First-principles data

When Sr on Ca's site in Sr3CaHf4O12 (Pm) (in the growth that favours it most) is calculated with r2SCAN with HSE06 band edges (remark: further charges may be stable; Its formation energy is below zero at every Fermi level, so either the crystal takes up this defect in bulk, or a competing phase that would limit it isn't listed), the formation energy ΔEf with the Fermi level at the center of the bandgap is -0.14 eV.

When Li on Zn's site in Zn2TeSe (Cm) (site 2a at 0.75 0 0.22, in the growth that favours it most) is calculated with r2SCAN+rVV10 with HSE06 band edges, the formation energy ΔEf with the Fermi level at the center of the bandgap is -0.10 eV.

When a Mg_Li center in Li₃TlTiS₄ (P4̄3m, #215) (in the growth that favours it most) is calculated with r2SCAN+rVV10 with HSE06 band edges, the formation energy ΔEf with the Fermi level at the center of the bandgap is 0.40 eV.

When an Ag_Cd center in AgCd₂AlS₄ (I4̄2m, #121) (in the growth that favours it most) is calculated with r2SCAN with HSE06 band edges (remark: further charges may be stable), the formation energy ΔEf with the Fermi level at the center of the bandgap is 0.33 eV.

When an Al_Mg center in Ca₂Mg₂GeSi (P4mm, #99) (in the growth that favours it most) is calculated with r2SCAN with HSE06 band edges, the formation energy ΔEf with the Fermi level at the center of the bandgap is 0.14 eV.

We ran r2SCAN+rVV10 with HSE06 band edges on a N_Te center in sulvanite-type copper vanadium telluride (in the growth that favours it most) and found that its formation energy ΔEf with the Fermi level at the center of the bandgap is 2.02 eV.

When Cu vacancy in CuAu-ordered CuInS2 (P-4m2) (in the growth that favours it most) is calculated with r2SCAN with HSE06 band edges, the formation energy ΔEf with the Fermi level at the center of the bandgap is 0.28 eV.

When a F_O center in IrV₃O₉ (C2/c, #15) (site 8f at 0.1 0.39 0.91, in the growth that favours it most) is calculated with r2SCAN with HSE06 band edges (remark: further charges may be stable), the formation energy ΔEf with the Fermi level at the center of the bandgap is 1.00 eV.

When Y vacancy in Y6WO12 (R-3) (in the growth that favours it most) is calculated with r2SCAN with HSE06 band edges, the formation energy ΔEf with the Fermi level at the center of the bandgap is 3.61 eV.

We ran r2SCAN with HSE06 band edges on Hg vacancy in Cu2HgGeSe2S2 (C2) (in the growth that favours it most) and found that its formation energy ΔEf with the Fermi level at the center of the bandgap is 1.26 eV.

When a F_O center in SrBiO₂Br (Cmcm, #63) (in the growth that favours it most) is calculated with r2SCAN with HSE06 band edges (remark: further charges may be stable), the formation energy ΔEf with the Fermi level at the center of the bandgap is 0.50 eV.

When a Ge_B center in λ-praseodymium borate (in the growth that favours it most) is calculated with r2SCAN with HSE06 band edges (remark: further charges may be stable), the formation energy ΔEf with the Fermi level at the center of the bandgap is 2.64 eV.

We ran r2SCAN+rVV10 with HSE06 band edges on a Te_Hg center in HgZn₃Te₄ (Pmn2₁, #31) (in the growth that favours it most) (remark: further charges may be stable) and found that its formation energy ΔEf with the Fermi level at the center of the bandgap is 1.48 eV.

We ran r2SCAN with HSE06 band edges on a N_O center in potassium disilicate (Cc, #9) (site 4a at 0.18 0.17 0.32, in the growth that favours it most) (remark: further charges may be stable) and found that its formation energy ΔEf with the Fermi level at the center of the bandgap is 1.54 eV.

We ran r2SCAN with HSE06 band edges on a Vac_Y center in YTa₃N₆ (P2₁/m, #11) (in equilibrium with the phases into which the crystal would decompose) (remark: further charges may be stable) and found that its formation energy ΔEf with the Fermi level at the center of the bandgap is 2.88 eV.

When a Vac_O center in dibismuth trimolybdenum dodecaoxide (P2₁/c, #14) (site 4e at 0.3 0.03 0.91, in the growth that favours it most) is calculated with r2SCAN with HSE06 band edges (remark: further charges may be stable), the formation energy ΔEf with the Fermi level at the center of the bandgap is 0.42 eV.

We ran r2SCAN with HSE06 band edges on N on O's site in orthorhombic Y2TiO5 (Pnma) (site 4c at 0.27 0.25 0.38, in the growth that favours it most) (remark: further charges may be stable) and found that its formation energy ΔEf with the Fermi level at the center of the bandgap is 1.67 eV.

We ran r2SCAN with HSE06 band edges on a Hᵢ center in schafarzikite-type zinc antimonite (in the growth that favours it most) and found that its formation energy ΔEf with the Fermi level at the center of the bandgap is 0.75 eV.

We ran r2SCAN with HSE06 band edges on a native vanadium interstitial in beta-silver metavanadate (Cm, #8) (in equilibrium with the phases into which the crystal would decompose) and found that its formation energy ΔEf with the Fermi level at the center of the bandgap is 3.85 eV.

When a Sn_In center in InAl₄Sb₅ (Imm2, #44) (in the growth that favours it most) is calculated with r2SCAN+rVV10 with HSE06 band edges, the formation energy ΔEf with the Fermi level at the center of the bandgap is 0.51 eV.

We ran r2SCAN+rVV10 with HSE06 band edges on an Iᵢ center in thorium nitride iodide (P4/nmm, #129) (in the growth that favours it most) and found that its formation energy ΔEf with the Fermi level at the center of the bandgap is 3.94 eV.

When a Hᵢ center in B8 magnesium telluride (in the growth that favours it most) is calculated with r2SCAN+rVV10 with HSE06 band edges, the formation energy ΔEf with the Fermi level at the center of the bandgap is 1.92 eV.

When a Vac_As center in CaAl2Si2-type BaCd₂As₂ (in the growth that favours it most) is calculated with r2SCAN+rVV10 with HSE06 band edges (remark: further charges may be stable), the formation energy ΔEf with the Fermi level at the center of the bandgap is 1.42 eV.

When a Znᵢ center in 3C-silicon carbide (in the growth that favours it most) is calculated with r2SCAN with HSE06 band edges (remark: further charges may be stable), the formation energy ΔEf with the Fermi level at the center of the bandgap is 5.46 eV.

We ran r2SCAN with HSE06 band edges on an Oᵢ center in Ge(SeO₃)₂ (Pa3̄, #205) (in the growth that favours it most) and found that its formation energy ΔEf with the Fermi level at the center of the bandgap is 3.11 eV.

When a Vac_Hf center in Hf₃ZrO₈ (P1, #1) (site 1a at 0 0.5 0.44, in the growth that favours it most) is calculated with r2SCAN with HSE06 band edges, the formation energy ΔEf with the Fermi level at the center of the bandgap is 1.93 eV.

We ran r2SCAN with HSE06 band edges on a Vac_Zn center in Ba₂ZnMoO₆ (Fm3̄m, #225) (in the growth that favours it most) and found that its formation energy ΔEf with the Fermi level at the center of the bandgap is 1.59 eV.

When a Vac_O center in Ca₂PtSnO₆ (P2₁/c, #14) (site 4e at 0.14 0.2 0.45, in the growth that favours it most) is calculated with r2SCAN with HSE06 band edges, the formation energy ΔEf with the Fermi level at the center of the bandgap is 2.20 eV.

We ran r2SCAN+rVV10 with HSE06 band edges on F on O's site in C6H4CsNO3 (P21/c) (site 4e at 0.14 0.49 0.16, in equilibrium with the phases into which the crystal would decompose) and found that its formation energy ΔEf with the Fermi level at the center of the bandgap is 1.85 eV.

We ran r2SCAN with HSE06 band edges on an Al_C center in Si₂(CN₂)N₂ (Aea2, #41) (in equilibrium with the phases into which the crystal would decompose) and found that its formation energy ΔEf with the Fermi level at the center of the bandgap is 5.01 eV.

When a Vac_C center in Mg₂B₂₄C (P4̄n2, #118) (in the growth that favours it most) is calculated with r2SCAN with HSE06 band edges (remark: further charges may be stable), the formation energy ΔEf with the Fermi level at the center of the bandgap is 2.59 eV.

When N on O's site in Lu3B5O12 (Pmna) (site 4g at 0.25 0.66 0.25, in the growth that favours it most) is calculated with r2SCAN with HSE06 band edges (remark: further charges may be stable), the formation energy ΔEf with the Fermi level at the center of the bandgap is 1.35 eV.